When the etch step (*Si)2(*SiH)SiF + H2O2(g) → (*Si)2SiF(OH) + *SiH(OH) (H2O2 breaking the Si-Si dimer bond) on mono-H-terminated Si(100)-(2×1) (one H bonded to each dimer atom) (1.18 nm² cell) is calculated with HSE06-D3(BJ)//r²SCAN+rVV10 with a CCSD(T) cluster correction (remark: r2SCAN+rVV10 missed its lab check on barriers; a higher saddle may lie on the way; a lower path may exist; a structure isn't fully relaxed; other bonds change too), the barrier height above an intermediate is 2.08 eV. We ran ωB97M-V//r²SCAN+rVV10 on the etch step (*CH2)(*O)2SiF + HF(g) → (*O)2SiF2 + *CH3 (HF breaking the Si-C back bond; CH2 in place of one of the site's O neighbours) on SiO₂(101) (α-cristobalite) with a surface hydroxyl density of 4.9 nm⁻² in the form of single silanols (1.63 nm² cell) (remark: r2SCAN+rVV10 missed its lab check on barriers) and found that its intrinsic activation energy (relative to the adsorbed reactant) is 2.46 eV, its transition-state energy relative to the separated reactants is 1.82 eV and its reverse barrier is 2.36 eV.